Q: What does r²SCAN+rVV10 give for MgO2Te3Th2 in I4/mmm, No. 139?
A: The volume is 24.1 Å³/atom.

Q: What does r²SCAN give for LuNbO6Yb2 in P21/c, No. 14?
A: The bulk elastic modulus is 168 GPa.

Task: estimate the r²SCAN+rVV10 result for As2BeCa2 in Ibam, No. 72.
Answer: bulk elastic modulus 60 GPa

Task: estimate the r²SCAN+rVV10 result for Ba4BiLiTe3 in Pmmn, No. 59.
Answer: volume 40.1 Å³/atom